DFT results

Within r2SCAN, Zr3NiP2 (Pnma, no. 62) is found to have a density of states at the Fermi level of 0.55 per eV per atom.